First-principles data

Q: What does r2SCAN+rVV10 give for a single Ru adatom on Ta(110) with Pb in a quarter of its top layer (remark: probably depends on the cell's size; the added element's arrangement is assumed)?
A: The minimum adatom–Ta distance at the TS of the lowest-barrier hop is 2.27 Å, the elevation above the unadsorbed surface's outermost atom at the activated state of the easiest hop is 1.01 Å, the Bader charge at the transition state for the most favourable hop is -0.75 e and the magnitude of the adatom's Hirshfeld spin moment at the transition state of the lowest-barrier hop is 0.00 μ_B.